Simulation summary

r²SCAN+U run on double perovskite TiNiLa2O6 finished: density = 6.55 g/cc, energy relative to the most stable decomposition products = -28 meV atom⁻¹